Calculated properties

copper(I) bromide (F$\bar{4}$3m), constrained to the CuCl lattice | GGA-PBE | arithmetic mean of the Voigt and Reuss shear moduli: 3.68 GPa | Young's modulus E in the Hill approximation: 10.91 GPa | second-order elastic constant C$_{11}$: 95.06 GPa | second-order elastic constant C$_{12}$: 92.05 GPa | second-order elastic constant C$_{44}$: 6.60 GPa; vs experiment: unstrained CuBr (F-43m): C11 43.5 GPa, C12 34.9 GPa, C44 14.7 GPa
WTa2CN2 (Amm2, No. 38) | PET-MAD-S 1.6 (machine-learned potential) | atomic volume: 11.4 A^3/atom
gallium nitride, -1.5% equibiaxial strain in (11$\bar{2}$0) | HSE06@PBE | theoretical minimum vertical band gap: 3.329 eV; vs experiment: unstrained GaN (wurtzite, P63mc): band gap 3.42 eV (300 K)
PtNi2 (I4/mmm) | WC | electronic DOS in a window of about ±0.2 eV centered on the Fermi energy: 1.624 states/eV per atom | mean Fermi speed: 2.796 10⁵ m/s | spin polarization near E$_F$: -68.90 % | maximum site-projected spin moment: 0.721 μB